Calculations on a sodium substitutional on silver in FeAgCuO4 in C2/c (1/4 substitution) with GGA-PBEsol yield a density of states within about 0.4 eV of the Fermi level of 0.475 states/eV per atom, a spin polarisation near the Fermi level of -44.03 %, a net spin moment of the cell of 7.997 μB and a largest spin moment on one atom of 1.845 μB.
Calculations on a neutral O vacancy in BaP2O4H4 in Ccce (44-atom cell, from the pure elements) with rVV10 (remark: doubtful: the cell isn't fully relaxed) yield a defect formation energy of 4.27 eV.
With GGA-PBEsol, we obtain for Au4GeO4 in P42/n (remark: doubtful: two programs disagree under PBEsol) a transverse speed of sound in a polycrystal of 0.836 km/s and an elastic Debye temperature of 113.5 K.
With GGA-PBEsol, we obtain for FeCoPt2 in Cm a lattice constant a of 8.850 Å, a lattice constant b of 2.680 Å and a lattice constant c of 4.563 Å.
Calculations on a neutral vacancy on the niobium sublattice in VTa2NbC4 in R3m (32-atom simulation cell) with r²SCAN yield a density of states within about 0.4 eV of the Fermi level of 0.335 states/eV per atom.
With r²SCAN, we obtain for the (10-10) face of hP6-WB2 (7.6 Å thick layer) a surface energy of 3.35 J/m².
Calculations on an iron substitutional on ruthenium in Ta3Ru in Fm-3m (1/8 substitution) with r²SCAN yield a lattice constant a of 6.417 Å, a mean distance from the doped site to its 8 nearest neighbours of 2.759 Å and a change in volume per atom of -0.526 %.
Calculations on an aluminum substitutional on gallium (next to 2 Co and 3 Ga) in LaCoGa6 in P4/mmm (1/24 substitution) with r²SCAN+SOC (remark: doubtful: it includes the strain energy of another functional's geometry) yield a substitution energy of -0.19 eV.
Calculations on the (001) surface of NbNiAs in Pnma (7.2 Å film) with HSE yield a work function of 3.93 eV.
Calculations on the (010) face of IrRh2In3 in Cmmm (13.1 Å thick layer) with HSE yield a calculated band gap of 0.00 eV.
Calculations on Mn3Se4Te2 in P3m1 with r²SCAN yield a density of states within about 0.4 eV of the Fermi level of 0.342 states/eV per atom, a spin polarisation near the Fermi level of 70.35 % and a largest spin moment on one atom of 3.570 μB.
Calculations on a chromium substitutional on silicon in MgCu2SiS4 in Pmn21 (1/4 substitution) with DFT-LDA yield a net spin moment of the cell of 2 μB and a largest spin moment on one atom of 1.998 μB.
Calculations on the (110) face of TiHg in P4/mmm (12.7 Å thick layer) with HISS (remark: doubtful: it includes the strain energy of another functional's geometry) yield a surface energy of 1.17 J/m².
Calculations on the (110) surface of NbNi in P4/mmm (3.8 Å film) with r²SCAN yield a surface energy of 2.26 J/m².
With optPBE-vdW, we obtain for the (110) face of NiAuSn6 in C2/m (9.9 Å thick layer) a work function of 4.37 eV.
Calculations on the (101) face of K2SCl4Br2 in I4/m (17.0 Å thick layer) with HSE yield an ionization potential of 6.65 eV.
Calculations on the (110) face of Nb2Te in C2/m (10.2 Å thick layer) with HISS yield a density of states within about 0.2 eV of the Fermi level of 0.314 states/eV per atom.
With r²SCAN, we obtain for the (110) face of ScPt2Zn in P4/mmm (4.7 Å thick layer) a mean distance to the nearest neighbour of 2.633 Å, a distance between the film's outermost nuclei of 2.423 Å and a shortest distance between two atoms of 2.617 Å.
Calculations on the (100) surface of HgP2 in P43212 (7.9 Å film) with HSE yield a calculated smallest direct gap of 0.163 eV.
With r²SCAN, we obtain for the (10-11) face of Hf2CN4 in P-3m1 (5.7 Å thick layer) an electron affinity of 2.62 eV.
Calculations on a cadmium substitutional on silver in AgAlS2 in P3m1 (1/9 substitution) with HSE yield a calculated widest gap near the Fermi level of 2.445 eV and a calculated gap between filled and empty levels of 0.000 eV. As measured, undoped AgAlS2 (chalcopyrite, I-42d) has a band gap of 3.13 eV.
With HSE12, we obtain for MnPtSe4 in C2/m (remark: not the ground state; doubtful: the moment doesn't fit the electron count, so bands are partly filled on this k-mesh) a calculated gap between filled and empty levels of 0.000 eV and a largest spin moment on one atom of 3.964 μB.
Calculations on a bismuth substitutional on tellurium (site 1 of 6) in Sc2Te3 in P-1 (1/24 substitution) with r²SCAN yield a calculated widest gap near the Fermi level of 0.341 eV and a calculated gap between filled and empty levels of 0.000 eV.
Calculations on a strontium substitutional on lanthanum (14-fold site) in La5AgPb3 in P63/mcm (1/20 substitution) with HSE yield a substitution energy of 0.21 eV.